Calculated properties

| formula | space group | system | theory | lattice strain Δd/d$_{0}$ of the (0001) planes [%] |
|---|---|---|---|---|
| TaMo3S8 | P-6m2 | +3% biaxial strain in the (0001) plane | PBE+D3(BJ) | -0.808 |
| γ-Bi$_{2}$Pt | - | -4.5% biaxial strain in the (0001) plane | DFT (r2SCAN) | 6.222 |
| Al$_{3}$Co$_{2}$Sm | No. 191 | +0.5% biaxial strain in the (0001) plane | DFT (PBEsol) | -0.465 |
| NbWO$_{4}$ | No. 187 | -1% biaxial strain in the (0001) plane | PBE+D3(BJ) | 0.422 |
| SnNbS$_{2}$Se$_{2}$ | No. 156 | -0.8% biaxial strain in the (0001) plane | rev-vdW-DF2 | 0.457 |
| CdB$_{2}$HfO$_{6}$ | No. 148 | +1.6% biaxial strain in the (0001) plane | DFT (PBEsol) | -1.990 |
| RbNiCl3 | P63/mmc | -0.75% biaxial strain in the (0001) plane | DFT (PBE) | 0.202 |
| Ge$_{3}$Si$_{2}$ | No. 166 | +2.4% biaxial strain in the (0001) plane | DFT (PBEsol) | -0.889 |
| Si$_{2}$CGe | No. 160 | +1.5% biaxial strain in the (0001) plane | DFT (PBE) | -0.517 |
| VMoS$_{2}$Se$_{2}$ | No. 156 | -1.5% biaxial strain in the (0001) plane | PBE+D3(BJ) | 0.681 |
| Nb$_{2}$CN | No. 156 | +3% biaxial strain in the (0001) plane | DFT (PBEsol) | -4.843 |
| Sb$_{2}$S$_{3}$ | No. 166 | -0.5% biaxial strain in the (0001) plane | PBE+D3(BJ) | 0.490 |